First-principles data

formula; space group; theory; highest spin magnetic moment among all atomic sites [μB]
VWS2Se2; P-6m2, No. 187; r²SCAN+rVV10; 1.074